Simulation summary

Task: estimate the r2SCAN+rVV10 result for RbTaPdAs2 (P3m1).
Answer: theoretical band gap E_g 0.00 eV